PBEsol gives a neutral H_i center in BaYZn2Ge2 (space group P63/mmc, no. 194) (supercell size: 36 atoms, reference: pure elements) an E_form of -0.8 eV. HSE06 predicts that YMo2W2Cu3O12 (space group C2/m) (remark: doubtful: differences from other cells or methods may come from unequal k-meshes, smearings or other settings) has a maximum local spin moment of 1.575 μB. r2SCAN gives a Cl_O center (2-fold site) in MgVO3 (space group Cmcm, no. 63) (on 1 of 18 sublattice sites) a net spin magnetic moment per cell of 7 μB and a maximum local spin moment of 1.569 μB. GAM predicts that a Cu_Ag center (14-fold site) in SrAg6Sn2 (space group P4/mmm, no. 123) (on 1 of 24 sublattice sites) has a D(E) averaged from about 0.4 eV below to about 0.4 eV above EF of 0.330 states/eV per atom. HSE06 gives a neutral Ru_Ge center in YRu2GeC (space group Cmcm, no. 63) (supercell size: 30 atoms, reference: pure elements) (remark: doubtful: it includes the strain energy of another functional's geometry) an E_form of 1.5 eV. PBEsol predicts that Pb substituting for Ga (next to 1 In, 2 S and 1 Se) in a sheet of In3Ga3SSe5 (1 in 9) has a workfunction of 5.0 eV. TM predicts that GaAl2In3P3Sb3 (space group Pmm2, no. 25) has a heat of formation of -0.1 eV/atom. HSE06 gives BaTi4S8 (space group R-3m, no. 166) a heat of formation of -1.7 eV/atom. PBEsol predicts that Zr3MoC2N2 (space group Cm, no. 8) has a D(E) averaged from about 0.2 eV below to about 0.2 eV above EF of 0.399 states/eV per atom, a Hill shear modulus of 159.4 GPa, a Hill Young's modulus EH of 397.7 GPa, a ν_VRH of 0.247, a polycrystalline longitudinal elastic wave velocity vl of 7.958 km/s and a transverse elastic wave velocity in the polycrystal of 4.609 km/s. PBEsol predicts that Y2Cu3InGa4 (space group C222, no. 21) has a D(E) averaged from about 0.4 eV below to about 0.4 eV above EF of 0.365 states/eV per atom. r2SCAN predicts that the Ni2AuCu (100) surface (space group I-4m2, no. 119) (film 7.3 angstroms in thickness) has a net spin moment of 0.4 μB/atom. PET-OMat-S (machine-learned potential) gives IrCo5Ni4 (space group P3m1, no. 156) a stiffness matrix element C44 of 74.59 GPa and a ν_VRH of 0.291. LDA gives NpS2 (space group P4/nmm, no. 129) a D(E) averaged from about 0.2 eV below to about 0.2 eV above EF of 1.964 states/eV per atom, a spin polarisation near the Fermi level of 83.77 % and a maximum local spin moment of 3.186 μB. r2SCAN+D3(BJ) gives a neutral Sb vacancy in TiSbTe (space group C2/m) (30-atom cell) a D(E) averaged from about 0.4 eV below to about 0.4 eV above EF of 0.395 states/eV per atom. HSE06 gives YLuS3 (space group Cmcm) a volume per atom of 22 Å3/atom. PBEsol gives the Mg5Sc4 (101) surface (space group I4/mmm, no. 139) (film 8.4 angstroms in thickness) a workfunction of 3.5 eV. r2SCAN gives the Zr3Rh2AuAl3 (10-10) surface (space group P-62m, no. 189) (film 6.3 angstroms in thickness) a surface energy per unit area of 2.1 J m⁻². r2SCAN predicts that ZrFe (space group Pm-3m, no. 221) has an a of 3.158 Å. WC gives TaNi (space group P4/nmm, no. 129) a D(E) averaged from about 0.2 eV below to about 0.2 eV above EF of 0.546 states/eV per atom and a mean Fermi speed of 4.322 10⁵ m/s. SCAN+rVV10 gives Ga2Al5N7 (space group C2/m) a calculated widest DOS gap near the Fermi level EF of 3.606 eV and a calculated gap between the highest occupied and lowest unoccupied levels of 3.606 eV. PBEsol+DMFT predicts that the (110) surface of ScZrRh2 (space group Fm-3m) (4.6 Å film) has a calculated band gap of 0.0 eV. PBEsol gives PbCdSn2Te4 (space group Pmmm) a Hill shear modulus of 24.09 GPa, a Hill Young's modulus EH of 61.95 GPa, a ν_VRH of 0.286, a polycrystalline longitudinal elastic wave velocity vl of 3.331 km/s, a transverse elastic wave velocity in the polycrystal of 1.824 km/s and a θD from the mean sound velocity of 193.6 K. vdW-DF-cx gives a neutral v_Ga center (site 1 of 2) in In2GaN3 (space group R3, no. 146) (cell size N_atoms = 24) a net spin magnetic moment per cell of 3 μB and a maximum local spin moment of 0.774 μB. r2SCAN predicts that the CsAcSSe (11-20) surface (space group R3m, no. 160) (film 8.9 angstroms in thickness) has an ionisation energy of 4.3 eV.